First-principles data

Formula  Symmetry  System  Method  Remark  Result
interstitial N at the coincidence interface of IrAl(110) with O-terminated α-quartz SiO2(0001)  -  one solute atom per 1.27 nm², matched at 10:6 surface cells, rotated by 0°, SiO2 strained by 1.4% and -0.6%  GGA-PBEsol  the same calculation in r2SCAN missed its lab check; an idealized interface, with no sites tried inside the SiO2; the partner has distorted; the conductor would break within itself first; the fracture surfaces are metastable; the bare oxygen-rich face may have a lower form  Rice-Wang change in the work of separation per solute atom (negative if embrittling) (solute on the IrAl fracture surface) -0.72 eV
vacant O site in amorphous In–Ga–Zn oxide (In:Ga:Zn = 4:1:1)  -  174-atom sample no. 3  HISS + transition-state theory with r²SCAN prefactors  a learned potential made the glass; not checked against measurements  log10 of the defect's diffusivity in cm²/s (charge +2, at 100 °C) -18.2; log10 of the defect's diffusivity in cm²/s (charge +2, at 200 °C) -14.3; log10 of the defect's diffusivity in cm²/s (charge +2, at 300 °C) -11.7; log10 of the defect's diffusivity in cm²/s (charge +2, at 400 °C) -9.9
H_i point defect near the interface of a-ZrO2 on a-Al2O3  -  1.4 Å into the amorphous Al2O3 from interface 2, bonded to 1 O at charge +1, bonded to 1 Zr at charge -1, Fermi level at the VBM of amorphous ZrO2, against H2 molecules  HISS  one site in one model; not checked against measurements  formation energy (charge -1) 5.21 eV
BH3 on Ru(10-15) with 2.4 Me-amd nm⁻² preadsorbed  -  1.69 nm² cell, Me-amd: N,N'-dimethylacetamidinate  rev-vdW-DF2  -  shortest bond from adsorbate B to surface Ru 2.19 Å; shortest bond from adsorbate H to surface Ru 1.75 Å; longest B-H bond length within the adsorbate 1.37 Å
a-HfO2/a-In2O3 interface with a nearby oxygen vacancy  -  1.0 Å into the amorphous HfO2 from interface 1, at a site bonded to 3 Hf + 1 In  r²SCAN  one site in one model; shallow levels aren't counted; a lower structure may be missing  stable charge across the gap of amorphous In2O3 2 e
4H-SiC  -  F–vacancy defect pair (F_C–V_C), on the quasi-cubic site of C and the quasi-cubic site of C, net spin 0 μB at charge +1 and 1 μB at charge 0, in a metastable form at charge +1  HSE  -  mass-weighted displacement ΔQ between the charge states (+1/0) 3.25 amu^½ Å; largest displacement of an atom between the charge states (+1/0) 0.64 Å
gaseous Mo(C2H4)(CO)5  -  name: pentacarbonyl(ethylene)molybdenum  binary-encounter-Bethe (BEB) theory on G0W0 levels//ωB97X-D3(BJ)  not checked against measurements  total electron-impact ionization cross section at 50 eV 24.5 Å²; total electron-impact ionization cross section at 70 eV 26.6 Å²; total electron-impact ionization cross section at 100 eV 26.5 Å²; total electron-impact ionization cross section at 200 eV 21.9 Å²; total electron-impact ionization cross section at 500 eV 13.3 Å²; total electron-impact ionization cross section at 1000 eV 8.20 Å²
Ir(111)-(2×2)-O (θ = 1/4, fcc sites)  -  C atom (bonded to H and 2 C; one of 2 alike) of intact adsorbed (1,3-cyclohexadiene)(methylcyclopentadienyl)iridium, coverage 0.98 per nm²  r²SCAN+rVV10  partly dissociated, with a bond stretched by over 18%; a bond of the surface opens  bond length C-H 1.08 Å; shortest bond length C-C 1.36 Å; longest bond length C-C 1.46 Å; height above the adsorbate-free surface's top heavy atom 1.6 Å
α-cristobalite SiO2(101) with 4.9 Q3 silanols (single Si-OH) per nm²  -  reaction O-VO(OiPr)2* + H → O-VO(OiPr)* + iPrOH (ligand's removal by a hydrogen atom; following O-H* + VO(OiPr)3 → O-VO(OiPr)2* + iPrOH; the grafted V is bonded to one O of the surface), 1.63 nm² cell  RPBE//r²SCAN+rVV10  not checked against measurements  adsorption energy before reaction (negative if bound) 0.05 eV; reaction energy (from the separated reactants to the separated products) -1.10 eV; reaction energy (from the separated reactants to the adsorbed products, before desorption) -1.47 eV; desorption energy of the gaseous product 0.37 eV
zincblende BP  F-43m  C interstitial defect, neutral, 1e20 defects/cm³  PBEsol (partly with r²SCAN force constants) + T-matrix and Boltzmann transport  the same calculation in r2SCAN missed its lab check; from a small supercell, whose images affect the defect strongly; the force constants are rough  reduction of the lattice thermal conductivity at 300 K 77 %; added thermal resistivity at 300 K 6.7 m K/kW
HfZrO4  Pc  Zr-site Al, net spin 2 μB at charge +1 and 1 μB at charge 0  DD-r²SCAN  the same atoms are lower as another defect; such values missed their lab check  effective phonon energy (charge +1, along the +1/0 configuration coordinate) 28 meV; relaxation energy (charge 0, from the geometry of charge +1) 1.38 eV; Huang Rhys factor (charge 0, from the geometry of charge +1) 39; effective phonon energy (charge 0, along the +1/0 configuration coordinate) 31 meV; emission width at 0 K (electron capture at charge +1) 0.55 eV
H_i near the o-HfO2(100)/a-Al2O3 interface  -  1.5 Å into the orthorhombic HfO2 from interface 1, bonded to 1 Hf + 1 O at charge +1, bonded to 2 Hf at charge -1, Fermi level at the VBM of orthorhombic HfO2, against H2 molecules  HISS  one site in one model; not checked against measurements  formation energy (charge +1) -3.57 eV; formation energy (charge -1) 5.76 eV